FePt₃ (space group P4/mmm, #123) was studied in OFR2, where its electronic density of states near the Fermi level (within about 0.4 eV) equals 0.854 states/eV per atom and its maximum site-projected spin moment equals 3.341 μB. As measured, FePt3 (Cu3Au type, Pm-3m) has an ordered moment of 3.3 μB (for Fe, atomically ordered, neutron diffraction).

Within r2SCAN meta-GGA, Y₆PbGe₃Si₄ (space group P1, #1) (-4.5% biaxial strain in the (001) plane, other dimensions held) is found to have an electronic density of states near the Fermi level (within about 0.4 eV) of 0.377 states/eV per atom, an E_strain of 69.11 meV per atom and an average in-plane normal stress (+ tensile, − compressive) of -12.29 GPa.